AlCl3(111) surface in Cmcm by DFT-r2SCAN => surface energy γ 0.1 J m⁻²
InLuO3 in P63cm by DFT-r2SCAN => crystallographic density D_x 8.29 g/cc, E_compound − E_competing phases 33 meV per atom, atomisation energy per atom 5.87 eV atom⁻¹ [lab value: density 8.3 g/cm³]
ZnBeS2 in R3m by DD-r2SCANH with spin-orbit coupling => theoretical electronic band gap 4.5 eV
Li3NiO12Sb4 in P1 by DFT-r2SCAN => theoretical electronic band gap 0.0 eV
NeMo12N9 in Imm2, no spin by DFT-r2SCAN => formation energy per atom -0.1 eV atom⁻¹
NSiTi2(10-10) surface in P63/mmc by DFT-r2SCAN => surface energy γ 1.6 J m⁻²
Sr7CuZr8(BO3)16 in P1 by DFT-PBEsol => formation energy per atom -2.9 eV atom⁻¹
Ag3SiTe4 in I-42m by r2SCAN, harmonic => lowest Γ-point optical phonon frequency (r2SCAN, negative if imaginary) 31 1/cm, highest Γ-point phonon frequency without LO-TO splitting (r2SCAN) 328 1/cm, lowest cell-doubling phonon frequency (r2SCAN, negative if imaginary) 25 1/cm, r²SCAN minimum phonon frequency (negative if imaginary, otherwise set to 0) 0 1/cm, highest lattice vibrational frequency from the r2SCAN meta-GGA 328 1/cm, mean phonon wavenumber at the r²SCAN level 119 1/cm
PrCu2Si2 in I4/mmm by DFT-r2SCAN (remark: 4f moments left out) => total magnetic moment per atom 0.0 μB/atom
LuSc2 in Cmcm by r2SCAN+rVV10 => bulk modulus K 55 GPa
Ga5O12Y3 garnet by DFT-r2SCAN => E_surf of the energetically most favourable (001) termination 1.445 J m⁻²
C31SZr32 in Pm-3m, NSP calculation by DFT-r2SCAN => V/N 13 Å³ per atom